Calculated properties

Task: estimate the DFT-LDA result for the KScS2 (11-20) surface [R-3m, No. 166] (film 9.5 angstroms in thickness).
Answer: computed VBM–CBM gap 1.5 eV

Task: estimate the TASK result for the LuBiO4 (100) surface [P21/c, No. 14] (film 7.6 angstroms in thickness).
Answer: computed VBM–CBM gap 1.3 eV

In experiments on bulk PtSi (B31, Pnma), the band gap is 0 eV (a metal, no gap).
Q: What does r2SCAN meta-GGA give for the (001) surface of orthorhombic PtSi [Pnma] (8.9 Å film)?
A: The computed VBM–CBM gap is 0.0 eV.

Q: What does rVV10 give for the La2Rh2Zn (001) surface [C2/c, No. 15] (film 11.5 angstroms in thickness)?
A: The computed VBM–CBM gap is 0.0 eV.

Task: estimate the HSE06 hybrid DFT result for the (0001) surface of Ca4Pt3 [R-3m] (7.9 Å film).
Answer: computed VBM–CBM gap 0.0 eV

Task: estimate the HSE06 hybrid DFT result for the (001) surface of Ba2AgO4 [I4/mmm] (6.4 Å film).
Answer: computed VBM–CBM gap 0.0 eV

Q: What does HSE06 hybrid DFT give for the (110) surface of Mg3BN3 [P4/mmm] (4.4 Å film)?
A: The computed VBM–CBM gap is 2.0 eV.

Experiment gives Bi2SeTe2 (R-3m) a band gap of 0.3 eV.
Q: What does rev-vdW-DF2 give for Bi2SeTe2 [C2/m, No. 12] (remark: doubtful: the gap is so narrow that the bands may be crossed or inverted)?
A: The computed VBM–CBM gap is 0.1 eV.